Computed values

compound & symmetry & system & method & remark & result \\
\hline
Pb$_3$Si$_3$C$_8$ & R3m, No. 160 & - & MACE-MPA-0 (machine-learned potential) & doubtful: it relaxed to a cell whose proportions differ from the given one's by over 8% & volume 13 A^3/atom \\
GaYAg$_2$GeO$_6$ & C2, No. 5 & at 1.5 GPa & PBEsol & - & directionally averaged hole effective mass (harmonic mean) 1.626 m_e \\